ωB97M-V/SMD//B3LYP-D4 predicts that the second transition state in the aqueous cleavage of the In-N bond of InF2(H2O)-NHIn(OH)2(H2O) (a cluster model of InN) by HF with H3O⁺ (3 further explicit waters, etchant at 1 mol/L, its parts already together, a path on which the metal first binds the new group; at this point: In-N breaks and 2 H transfers) has an In-N Wiberg bond order (bond to the leaving group) of 0.10, an IAO-derived charge of the indium center of 1.65 e and a leaving-nitrogen IAO charge of -1.01 e. ωB97M-V/SMD//B3LYP-D4 predicts that InCl2(H2O)-NHIn(OH)2(H2O)(aq) (before any attack on the bond shown by the dash) has an In-N Wiberg bond order (bond to the leaving group) of 0.48, an IAO-derived charge of the indium center of 1.35 e, a leaving-nitrogen IAO charge of -1.01 e, a HOMO energy of -10.698 eV and a LUMO eigenvalue (state may have diffuse character) of -0.159 eV.